Q: What does r²SCAN+rVV10 give for CdDyCsTe3 (Cmcm) (temperature: 300)?
A: The lattice contribution to the c-axis thermal conductivity at 300 K from Boltzmann transport theory at the r2SCAN level is 1.12 W/m·K.

Task: estimate the GGA-PBEsol result for CaBeGe (P-6m2).
Answer: bulk modulus 63 GPa

Task: estimate the r2SCAN meta-GGA result for the (1 0 3) surface of Nd3GeS2 (Immm).
Answer: workfunction 2.9 eV

Q: What does HSEsol give for Sn2Ba6NCl (P21/c)?
A: The formation energy is -1.0 eV per atom.

Q: What does r²SCAN+rVV10 give for Y2AsTe (R-3m)?
A: The ρ_calc is 5.92 g/cm^3, the energy relative to competing phases is 13 meV/atom, the cohesion energy is 5.34 eV per atom and the D(EF) is 0.38 per eV per atom.

Task: estimate the r²SCAN+rVV10 result for Sn2Mg2Ca (P-3m1).
Answer: magnetization M 0.0 μ_B/atom

Task: estimate the r²SCAN, for the best-conducting or the mean polarisation result for Sn2HgCu5Te4Se4 (P-42m) (wavelength: 633, thickness: 10) (remark: above a zero of ε1 at 0.77 eV that is too damped to count).
Answer: lowest plasmon energy (best-conducting or mean polarization) 15.46 eV

Q: What does r2SCAN meta-GGA give for Al4Be2Mn (Cmcm)?
A: The ρ_calc is 3.20 g/cm^3, the energy relative to competing phases is 162 meV/atom, the cohesion energy is 3.58 eV per atom and the D(EF) is 0.30 per eV per atom.

Q: What does r²SCANh give for TaTiBiO6 (Pna21)?
A: The calculated Eg (direct) is 3.66 eV, the calculated band gap including spin-orbit coupling is 3.58 eV, the ρ_calc is 8.04 g/cm^3 and the energy relative to competing phases is 18 meV/atom.

Task: estimate the r2SCAN meta-GGA result for Mn4AsTe2 (I4/mmm).
Answer: max. atomic moment 3.96 Bohr magnetons, magnetisation μ0M 0.00 T, abs(P(EF)) 0.00 % and energetic preference for ferromagnetism over the lowest-lying alternative ordering -300 meV per magnetic atom

Task: estimate the anisotropic Eliashberg theory in r²SCAN result for In11S16 (R-3m).
Answer: superconducting transition temperature from anisotropic Eliashberg theory with the r2SCAN functional 1.0 K

Task: estimate the r²SCAN+rVV10 result for Ga3Te2Se (Cmcm).
Answer: ρ_calc 5.27 g/cm^3, energy relative to competing phases 9 meV/atom and cohesion energy 3.29 eV per atom

Task: estimate the r2SCAN meta-GGA result for Cu4Si (I4/m).
Answer: spin polarization of the current (negative for minority spin) 0.00 %, lowest plasma frequency ωp along any direction 7.23 eV, ħω_p (largest principal component) 7.47 eV, ρλ 9.1 10⁻¹⁶ Ω m², (ρλ)_min (best transport axis) 9.0 10⁻¹⁶ Ω m² and ρ × λ (worst-case axis) 9.3 10⁻¹⁶ Ω m²

Task: estimate the r²SCAN+rVV10 result for Ca3SrSb4S8F4 (P1).
Answer: cell volume per atom 21 Å³ per atom

Task: estimate the r²SCAN+rVV10 result for the (0 2 1) surface of MoCsOBr2F3 (C2/m).
Answer: E_surf 0.1 J/m²

Q: What does AMSET without the carriers' screening of phonons (r²SCAN's bands fitted to HSE06's, with spin-orbit coupling) give for ScCuTe2 (P3m1) (temperature: 900, bands: hse06, carriers: electrons, doping: 19)?
A: The electron mobility at 900 K (AMSET) is 12 cm2/V·s, the AMSET electron mobility along the second-best axis at 900 K is 16 cm2/V·s, the POP share of the total electron scattering rate at 900 K (pure crystal) is 91 %, the 1/τ_POP (electrons, pure crystal, 900 K) is 171.5 per ps, the AMSET-calculated mobility at 900 K for an electron concentration of 10¹⁹ cm⁻³ is 11 cm2/V·s and the electrical conductivity at an electron concentration of 10¹⁹ cm⁻³ and 900 K (AMSET) is 22 S/cm.

Q: What does Boltzmann equation in the hybrid HSE06 give for Ca3Cr2O8 (C2/c) (temperature: 300)?
A: The average fractional linewidth Γ/ω at T = 300 K from the HSE06 phonon BTE is 4.26 % and the HSE06 BTE fraction of phonon thermal conductivity arising from intermode tunneling at 300 K is 39.10 %.

Q: What does r2SCAN meta-GGA give for Cu2CaNaH6 (P4/mmm)?
A: The ρ_calc is 3.68 g/cm^3, the energy relative to competing phases is 20 meV/atom, the cohesion energy is 2.75 eV per atom and the D(EF) is 0.11 per eV per atom.

Task: estimate the r²SCAN+rVV10 result for K3Cu5Se5 (C2221).
Answer: formation energy -0.6 eV per atom

Task: estimate the Boltzmann equation in PET-MAD, on a structure that the potential relaxed and DFT didn't result for NaScSe2 (R-3m) (temperature: 300, grain: 20).
Answer: proportion of lattice thermal conductivity due to interband phonon tunnelling at 300 K (Boltzmann transport, machine-learned interatomic potential) 3.00 %, relative contribution of four-phonon processes to the scattering of heat-carrying modes at 300 K, from the Boltzmann transport equation with a machine-learned potential 13.0 %, MFP below which phonons contribute 50% of κ_lat at 300 K (ML potential, BTE) 14.4 nm, lattice contribution to the a-axis thermal conductivity at 300 K (MLFF + BTE) 6.49 W/m·K, κ_lat along the b axis at 300 K from the phonon Boltzmann equation with a machine-learned potential 6.49 W/m·K and lattice thermal conductivity along the c axis at 300 K (BTE, MLIP) 2.35 W/m·K

Q: What does r²SCAN+rVV10 give for the (0 0 1) surface of InBiS3 (Pnma)?
A: The E_surf is 0.3 J/m².

Q: What does r2SCAN meta-GGA give for Sn7CuCo12MnZr7 (F-43m)?
A: The ρ_calc is 8.39 g/cm^3, the energy relative to competing phases is 86 meV/atom, the cohesion energy is 4.83 eV per atom and the D(EF) is 0.31 per eV per atom.

In experiments on CuInS2 (I-42d), the band gap is 1.5 eV (chalcopyrite, 298 K).
Q: What does HSE06 hybrid DFT give for chalcopyrite copper indium sulfide (I-42d)?
A: The calculated band gap is 1.3 eV.

Q: What does r²SCAN+U give for W2AlLiO8 (Cm)?
A: The formation energy is -2.5 eV per atom.

Task: estimate the Ziman's formula (on r²SCAN's electron-phonon coupling, with PBEsol's spin-orbit correction) result for Ta2HfN (P4/nmm).
Answer: phonon-limited TCR at 300 K (r2SCAN, including any SOC correction) 0.366 % per K

Q: What does r2SCAN meta-GGA give for Al5LiS8 (P-4)?
A: The formation energy is -1.3 eV per atom.

Task: estimate the r²SCAN+rVV10 result for the (1 1 0) surface of silicon dicarbodiimide (Pn-3m).
Answer: E_surf 1.0 J/m²

Q: What does r2SCAN meta-GGA give for NbTaLa2O2N4 (P1)?
A: The magnetization M is 0.0 μ_B/atom.

Task: estimate the r²SCAN+U result for monoclinic copper niobate (P21/c).
Answer: bulk modulus 126 GPa

Task: estimate the r2SCAN meta-GGA result for FeWB (Pnma).
Answer: magnetization M 0.0 μ_B/atom

Task: estimate the r2SCAN meta-GGA result for Al7Ti3C2 (P-3m1).
Answer: ρ_calc 3.35 g/cm^3, energy relative to competing phases 106 meV/atom, cohesion energy 4.93 eV per atom and D(EF) 0.39 per eV per atom

Task: estimate the HSE06 hybrid DFT result for Au5Na3S4 (R-3m).
Answer: lattice thermal conductivity along the a axis at 300 K from the Boltzmann transport equation with HSE06 0.76 W/m·K, phononic thermal conductivity κph parallel to the crystallographic b axis at 300 K from the BTE at the HSE06 level 0.76 W/m·K, HSE06 lattice thermal conductivity κ_lat in the c direction at 300 K from the phonon Boltzmann equation 1.90 W/m·K, HSE06 BTE mean free path Λ50 at 50% thermal conductivity accumulation at 300 K 12.3 nm, directionally averaged lattice thermal conductivity κL of the isotopically pure crystal at 300 K from the HSE06 phonon BTE 1.14 W/m·K and four-phonon scattering fraction for heat-carrying phonons at 300 K (BTE, HSE06) 18.0 %